First-principles data

Task: estimate the r2SCAN result for KP<sub>3</sub>O<sub>8</sub> (C2/m, monoclinic).
Answer: mean distance from the K site to its 2 nearest neighbours 2.753 Å